Simulation summary

| Formula | Symmetry | Case | Functional | Remark | Result |
|---|---|---|---|---|---|
| monoclinic InGaZnO$_4$ | P2/m | migration of the lithium interstitial, with its cations ordered, path: the lowest for long-range travel along one line, charge +1 | r2SCAN meta-GGA | a rival form or path lies close; not checked against measurements | migration barrier at a hydrostatic volume change of -1.5% 0.372 eV; migration barrier at a hydrostatic volume change of +1.5% 0.287 eV; migration barrier at -2% biaxial strain in the (001) plane 0.331 eV; migration barrier at +2% biaxial strain in the (001) plane 0.342 eV; migration barrier at -1% strain under uniaxial stress along [100] 0.368 eV; migration barrier at +1% strain under uniaxial stress along [100] 0.288 eV |
| rock-salt TiC | - | migration of the helium interstitial, path: the lowest for long-range travel | DFT (PBEsol) | not checked against measurements | migration barrier at a hydrostatic volume change of -1.5% 0.410 eV; migration barrier at a hydrostatic volume change of +1.5% 0.357 eV; migration barrier at -2% biaxial strain in the (001) plane in the most favourable orientation 0.315 eV; migration barrier at -1% strain under uniaxial stress along [100] in the most favourable orientation 0.298 eV; migration barrier at +1% strain under uniaxial stress along [100] in the most favourable orientation 0.322 eV |
| rutile GeO$_2$ | - | migration of the boron interstitial, path: the lowest for long-range travel along one line, charge +3 | r2SCAN meta-GGA | not checked against measurements | migration barrier at a hydrostatic volume change of -1.5% 1.088 eV; migration barrier at a hydrostatic volume change of +1.5% 1.005 eV; migration barrier at -2% biaxial strain in the (001) plane 1.220 eV; migration barrier at +2% biaxial strain in the (001) plane 0.838 eV; migration barrier at -1% strain under uniaxial stress along [100] in the most favourable orientation 1.028 eV; migration barrier at +1% strain under uniaxial stress along [100] in the most favourable orientation 0.975 eV |
| beta-Ga$_2$O$_3$ | - | migration of the potassium interstitial, path: the lowest for long-range travel along one line, charge +1 | r2SCAN meta-GGA | a rival form or path lies close; not checked against measurements | migration barrier at a hydrostatic volume change of -1.5% 0.374 eV; migration barrier at a hydrostatic volume change of +1.5% 0.379 eV; migration barrier at -2% biaxial strain in the (001) plane 0.945 eV; migration barrier at +2% biaxial strain in the (001) plane 0.032 eV; migration barrier at -1% strain under uniaxial stress along [100] 0.461 eV; migration barrier at +1% strain under uniaxial stress along [100] 0.282 eV |